Calculated properties

tetragonal BaY4Au5 (P4/mmm) was studied in r2SCAN (remark: metallic, and in good metals electrons carry most of the heat), where its B/G equals 2.81, its speed of longitudinal sound waves equals 3.40 km s⁻¹, its shear wave velocity equals 1.67 km s⁻¹, its Debye velocity equals 1.87 km s⁻¹, its Debye temperature equals 192 K and its minimal lattice thermal conductivity (k_min) equals 0.44 W m-1 K-1.
Within r2SCAN+rVV10, orthorhombic Ba2ZrOSe3 (Immm) is found to have a B/G of 2.15, a speed of longitudinal sound waves of 4.44 km s⁻¹, a shear wave velocity of 2.38 km s⁻¹, a Debye velocity of 2.66 km s⁻¹, a Debye temperature of 265 K and a minimal lattice thermal conductivity (k_min) of 0.57 W m-1 K-1.
Within r2SCAN, MgGa4Al4 (I4/mmm) (remark: metallic, and in good metals electrons carry most of the heat) is found to have a B/G of 3.77, a speed of longitudinal sound waves of 4.56 km s⁻¹, a shear wave velocity of 2.02 km s⁻¹, a Debye velocity of 2.28 km s⁻¹, a Debye temperature of 264 K and a minimal lattice thermal conductivity (k_min) of 0.72 W m-1 K-1.
tetragonal SrCo2Ga2 (I4/mmm) was studied in r2SCAN (remark: metallic, and in good metals electrons carry most of the heat), where its B/G equals 1.50, its speed of longitudinal sound waves equals 4.10 km s⁻¹, its shear wave velocity equals 2.44 km s⁻¹, its Debye velocity equals 2.70 km s⁻¹, its Debye temperature equals 304 K and its minimal lattice thermal conductivity (k_min) equals 0.72 W m-1 K-1.
Within r2SCAN, tetragonal CuAgAl (I4mm) (remark: metallic, and in good metals electrons carry most of the heat) is found to have a B/G of 3.33, a speed of longitudinal sound waves of 4.81 km s⁻¹, a shear wave velocity of 2.23 km s⁻¹, a Debye velocity of 2.51 km s⁻¹, a Debye temperature of 308 K and a minimal lattice thermal conductivity (k_min) of 0.87 W m-1 K-1.
Within r2SCAN, triclinic LaVN3 (P1) is found to have a B/G of 2.47, a speed of longitudinal sound waves of 5.61 km s⁻¹, a shear wave velocity of 2.88 km s⁻¹, a Debye velocity of 3.22 km s⁻¹, a Debye temperature of 394 K and a minimal lattice thermal conductivity (k_min) of 1.1 W m-1 K-1.
tetragonal NbPt6Cu (P4/mmm) was studied in r2SCAN (remark: metallic, and in good metals electrons carry most of the heat), where its B/G equals 2.82, its speed of longitudinal sound waves equals 4.53 km s⁻¹, its shear wave velocity equals 2.22 km s⁻¹, its Debye velocity equals 2.50 km s⁻¹, its Debye temperature equals 301 K and its minimal lattice thermal conductivity (k_min) equals 0.82 W m-1 K-1.
tetragonal Pt2MnGa was studied in r2SCAN (remark: metallic, and in good metals electrons carry most of the heat), where its B/G equals 3.31, its speed of longitudinal sound waves equals 4.28 km s⁻¹, its shear wave velocity equals 1.99 km s⁻¹, its Debye velocity equals 2.24 km s⁻¹, its Debye temperature equals 272 K and its minimal lattice thermal conductivity (k_min) equals 0.77 W m-1 K-1.